DFT results

With DFT-PBEsol, we obtain for LiMnO4Rh (Imma) (ε = +2% along [100], all other strain components zero) a harmonic average of the effective mass of holes over crystal directions of 1.597 m₀, a maximum site-projected spin moment of 2.474 μ_B, an elastic strain energy of 2.869 meV per atom and a uniaxial stress (tension positive) of 4.703 GPa.

Calculations on GeO4Ti (Cmmm) with DFT (r2SCAN) yield an enthalpy of formation of -2.6 eV atom⁻¹.

With DFT (LDA), we obtain for a sheet of VS2 (+2.4% biaxial strain in its plane) a net spin moment of 0.0 μ_B/atom.

With DFT (LDA), we obtain for Ga2NiTe4 (P-42m) a density of states within about 0.4 eV of the Fermi energy of 0.696 states/eV per atom.